- barium silicofluoride in Fm-3m, neutral vacant barium site, 32-site supercell: DFT-r2SCAN mean radial shift ⟨Δr⟩ of the defect's first neighbours (negative if inward) 0.032 Å, maximum atomic displacement in the host lattice 0.032 Å
- LuNiIn2 in Cmcm: DFT-HSE06 average volume per atom 20.1 Å³ per atom